Computed values

With r2SCAN meta-GGA, we obtain for ErMo3 (P21/m) (remark: 4f moments left out) a largest atomic moment of 0.15 μB, a magnetisation of 0.00 T and a size of the spin polarisation at Fermi level of 2 %. With r2SCAN meta-GGA, we obtain for monoclinic Cr$_{2}$Mn$_{3}$H$_{5}$ (No. 12) a shear modulus of 116 GPa and a Young's modulus of 266 GPa. With r2SCAN meta-GGA, we obtain for 4H-AlN a mean linear thermal expansion at 300 K in the full quasi-harmonic approximation by r2SCAN of 3.1 10⁻⁶/K and a share of the positive part of the expansion at 300 K that modes with a negative Grüneisen parameter cancel, by r2SCAN of 0.00 %. Experiment gives AlN (hexagonal, P63mc) a linear thermal expansion coefficient of 4.2 10⁻⁶/K. Calculations on FeSn2Ge (Cmce) with r2SCAN meta-GGA yield a volume of 21 Å³/atom. Calculations on orthorhombic Co$_{7}$Pt$_{2}$B (No. 63) (double counting: fixed, bands: pbesol, kelvin: 600) with PBEsol+DMFT at 600 K with a fixed double counting yield a magnetic ions' share of the states at the poorer edge of the gap by DMFT, taken as 0 if there is no gap or a wide band sets it of 0.00 % and a mean lasting moment of the Co atoms by DMFT of 1.02 μB. Calculations on orthorhombic Zn$_{4}$InP$_{5}$ (No. 62) with r²SCAN+rVV10 yield a formation energy of -0.3 eV/atom. With r²SCAN+rVV10, we obtain for tetragonal WO$_{3}$(N$_{2}$O$_{4}$) (No. 81) a volume of 13 Å³/atom. Calculations on B8 MgTe with r2SCAN meta-GGA yield a density of 4.79 g/cm³ and a cohesive energy of 2.99 eV/atom. As measured, MgTe (phase not stated) has a cohesive energy of 132 kcal/mol (four-coordinate structure). As measured, MgTe (wurtzite, P63mc) has a density of 3.85 g/cm³.